Task: estimate the r2SCAN+U result for Ca2 Mo1 O6 U1 [R3].
Answer: mean atoms-in-molecules (AIM) basin volume for Ca 12.2 Å3, mean atoms-in-molecules (AIM) basin volume for U 15.4 Å3, mean atoms-in-molecules (AIM) basin volume for Mo 12.7 Å3 and mean atoms-in-molecules (AIM) basin volume for O 14.2 Å3

Task: estimate the r2SCAN+U result for Cs2 F6 U1 [P-3m1].
Answer: site-projected magnetic moment of U 1.66 μB

Q: What does r2SCAN+rVV10 give for C9H9N3O2 [P-1]?
A: The shear modulus is 6.3 GPa, the Young's modulus (Y) is 16.6 GPa, the Poisson's ratio σ is 0.31, the crystallographic density D_x is 1.56 g/cm^3, the bulk modulus B is 13.8 GPa and the universal anisotropy index A^U is 6.7.

Task: estimate the r2SCAN meta-GGA result for Sr2MgPt2 [Immm].
Answer: bulk elastic modulus 64 GPa

Q: What does r2SCAN meta-GGA give for Au1 Rh2 Zn8 [C2/m]?
A: The 4d-projected electron count per Rh site in the occupied bands is 8.9, the Rh 4d-band center vs. E_F (occupied states) is -2.39 eV, the 5d-projected electron count per Au site in the occupied bands is 9.8, the Au 5d-band center vs. E_F (occupied states) is -5.44 eV, the 3d-projected electron count per Zn site in the occupied bands is 10 and the Zn 3d-band center vs. E_F (occupied states) is -7.62 eV.

Task: estimate the r2SCAN+rVV10 result for Te6 Th1 Tl9 [I4/m].
Answer: V_zz at the Th nucleus -6.74 ×10²¹ V/m², EFG asymmetry parameter η at the Th site 0.00, absolute value of the nuclear quadrupole coupling constant of thorium 507 MHz and maximum thorium nuclear quadrupole resonance (NQR) frequency 152 MHz

Q: What does HSE06 hybrid DFT give for Cl6 Hg1 Pd1 Tl2 [C2/m]?
A: The computed lowest direct bandgap is 2.84 eV, the computed band gap in the presence of spin-orbit coupling is 2.64 eV and the computed minimum vertical band gap in the presence of SOC is 2.81 eV.

Task: estimate the r2SCAN+rVV10 result for TlSnBrF2 [P21/m].
Answer: V/N 24.0 Å^3/atom

Q: What does r2SCAN+rVV10 give for C14H13Ag2NO5P2 [P-1]?
A: The second-order elastic constant C45 is -1.5 GPa, the second-order elastic constant C46 is 0.0 GPa and the second-order elastic constant C56 is 1.2 GPa.

Task: estimate the r2SCAN+rVV10 result for K1 Rb1 S2 Se1 Sn1 [P-1].
Answer: shear modulus 7.6 GPa, Young's modulus (Y) 19.9 GPa, Poisson's ratio σ 0.32, crystallographic density D_x 3.36 g/cm^3, bulk modulus B 17.9 GPa and universal anisotropy index A^U 2.6

Q: What does r2SCAN meta-GGA give for HfCoGe [P-62m]?
A: The DOS at the Fermi level (SOC included) is 0.05 per eV per atom.

Task: estimate the r2SCAN meta-GGA result for Sr3In2Sn4 [C2/m].
Answer: imaginary part of the interband dielectric function at 3 eV 17 and imaginary part of the interband dielectric function at 5 eV 4.9